Simulation summary

r2SCAN+rVV10 predicts that Cu2InGaTe2Se2(11-1) surface (C2, no. 5) (top layer Se, then Ga, from the bulk band edges) has a CBM depth below vacuum of 4.7 eV.